Computed values

When NbMoGe₄ (space group P4/mmm) is calculated with DFT-PBE, the density of states within about 0.2 eV of the Fermi energy is 0.341 states/eV per atom.
When HfTa₂C₃ (space group I4/mmm) is calculated with DFT-PBEsol, the density of states within about 0.2 eV of the Fermi energy is 0.286 states/eV per atom, the shear modulus (VRH average) is 223.7 GPa, the polycrystalline Young's modulus (Hill) is 541.8 GPa, the C11 is 587.5 GPa, the C12 is 228.2 GPa and the C13 is 117.4 GPa.